r²SCAN predicts that the (110) surface plane of TaV2Fe3 (space group P4/mmm, #123) (9.9 Å thick film) has a vacuum work function of 4.67 eV.
GGA-PBEsol gives the (100) surface plane of Pd7InSb2 (space group I4/mmm, #139) (6.0 Å thick film) a theoretical electronic band gap of 0.00 eV.
PBEsol+D3(BJ) predicts that a nanosheet of La2GeI2 (space group R-3m, #166) (1 monolayer) has an ionisation energy of 4.75 eV.
HISS gives the (100) surface plane of ordered Cd0.5Zn0.5O (space group Pna2_1, #33) (5.9 Å thick film) a conduction band minimum below the vacuum level of 3.94 eV.
mBEEF predicts that the (010) surface plane of LiMgCl2Br (space group P2_1/m, #11) (11.3 Å thick film) (remark: doubtful: it includes the strain energy of another functional's geometry) has a γ_surf of 0.23 J m-2.
HSE predicts that Cu4Zn2Ge2S4Te3Se (space group P1, #1) has a ΔE_mix vs. C2 Cu2ZnGeS2Te2 and C2 Cu2ZnGeS2Se2 of 6.292 meV atom⁻¹.
r2SCAN+D3(BJ) predicts that InAl2P3 (space group Cc, #9) has an electron effective mass of 0.34 m0.
HSE predicts that Li substituting for Sc in rock-salt ScS (space group Fm-3m) (25% Li) has a DOS near E_F (about ±0.4 eV) of 0.203 states/eV per atom.